DFT results

Formula & Symmetry & Theory & Result \\
\hline
RbK2AgF4 & Cmcm, no. 63 & r²SCAN & mean atoms-in-molecules (AIM) basin volume for Rb 26.5 Å3; mean atoms-in-molecules (AIM) basin volume for K 19.3 Å3; mean atoms-in-molecules (AIM) basin volume for Ag 20.6 Å3; mean atoms-in-molecules (AIM) basin volume for F 17.7 Å3 \\
Ba2Pt2Zn & Fdd2 & r²SCAN & mean atoms-in-molecules (AIM) basin volume for Ba 26.7 Å3; mean atoms-in-molecules (AIM) basin volume for Pt 28.3 Å3; mean atoms-in-molecules (AIM) basin volume for Zn 19.9 Å3 \\
Zr$_{2}$CS MAX phase & - & r²SCAN & mean atoms-in-molecules (AIM) basin volume for Zr 12.7 Å3; mean atoms-in-molecules (AIM) basin volume for C 15.1 Å3; mean atoms-in-molecules (AIM) basin volume for S 21.5 Å3 \\
Ni$_{6}$SnS$_{2}$ & I4mm & r²SCAN & mean atoms-in-molecules (AIM) basin volume for Ni 11.2 Å3; mean atoms-in-molecules (AIM) basin volume for Sn 14.7 Å3; mean atoms-in-molecules (AIM) basin volume for S 17.9 Å3 \\
SrLu$_{2}$O$_{4}$ & Pnma & r²SCAN & mean atoms-in-molecules (AIM) basin volume for Sr 16.0 Å3; mean atoms-in-molecules (AIM) basin volume for Lu 11.9 Å3; mean atoms-in-molecules (AIM) basin volume for O 14.4 Å3 \\
Na2LiAlH6 & R-3 & r²SCAN & mean atoms-in-molecules (AIM) basin volume for Na 8.9 Å3; mean atoms-in-molecules (AIM) basin volume for Li 3.5 Å3; mean atoms-in-molecules (AIM) basin volume for Al 4.5 Å3; mean atoms-in-molecules (AIM) basin volume for H 11.9 Å3 \\
LaSn3Se6 & P21/m & r²SCAN+rVV10 & mean atoms-in-molecules (AIM) basin volume for La 21.4 Å3; mean atoms-in-molecules (AIM) basin volume for Sn 20.9 Å3; mean atoms-in-molecules (AIM) basin volume for Se 30.9 Å3 \\
La$_{2}$NiCu$_{3}$Ge$_{4}$ & P$\bar{4}$m2 & r²SCAN & mean atoms-in-molecules (AIM) basin volume for La 21.2 Å3; mean atoms-in-molecules (AIM) basin volume for Ni 14.8 Å3; mean atoms-in-molecules (AIM) basin volume for Cu 14.7 Å3; mean atoms-in-molecules (AIM) basin volume for Ge 19.3 Å3 \\
SrCu2Se2 & P-3m1 & r²SCAN & mean atoms-in-molecules (AIM) basin volume for Sr 18.3 Å3; mean atoms-in-molecules (AIM) basin volume for Cu 15.1 Å3; mean atoms-in-molecules (AIM) basin volume for Se 28.3 Å3 \\
ZrSeSBr2 & P-1, no. 2 & r²SCAN+rVV10 & mean atoms-in-molecules (AIM) basin volume for Zr 12.7 Å3; mean atoms-in-molecules (AIM) basin volume for Se 29.8 Å3; mean atoms-in-molecules (AIM) basin volume for S 25.8 Å3; mean atoms-in-molecules (AIM) basin volume for Br 33.4 Å3 \\
Ti$_{3}$TaMn$_{2}$ & P4/mmm & r²SCAN & mean atoms-in-molecules (AIM) basin volume for Ti 10.6 Å3; mean atoms-in-molecules (AIM) basin volume for Ta 22.6 Å3; mean atoms-in-molecules (AIM) basin volume for Mn 17.1 Å3 \\
SrCaLa2Se4 & P2/m & r²SCAN+rVV10 & mean atoms-in-molecules (AIM) basin volume for Sr 18.7 Å3; mean atoms-in-molecules (AIM) basin volume for Ca 14.3 Å3; mean atoms-in-molecules (AIM) basin volume for La 23.7 Å3; mean atoms-in-molecules (AIM) basin volume for Se 35.8 Å3 \\
Tl4ZnBr6 & P4/mnc & r²SCAN+rVV10 & mean atoms-in-molecules (AIM) basin volume for Tl 29.2 Å3; mean atoms-in-molecules (AIM) basin volume for Zn 12.2 Å3; mean atoms-in-molecules (AIM) basin volume for Br 34.0 Å3 \\
Ba3As2S8 & P21/c & r²SCAN+rVV10 & mean atoms-in-molecules (AIM) basin volume for Ba 26.8 Å3; mean atoms-in-molecules (AIM) basin volume for As 13.8 Å3; mean atoms-in-molecules (AIM) basin volume for S 29.9 Å3 \\
Fr3TlAs & Cmcm & r²SCAN+rVV10 & mean atoms-in-molecules (AIM) basin volume for Fr 54.0 Å3; mean atoms-in-molecules (AIM) basin volume for Tl 45.4 Å3; mean atoms-in-molecules (AIM) basin volume for As 46.7 Å3 \\
Sr$_{2}$Ni$_{17}$ & R$\bar{3}$m & r²SCAN & mean atoms-in-molecules (AIM) basin volume for Sr 15.8 Å3; mean atoms-in-molecules (AIM) basin volume for Ni 12.5 Å3 \\